First-principles data

AgInSiTe4 (I-4, tetragonal) | DD-r2SCANH | calculated energy band gap 2.00 eV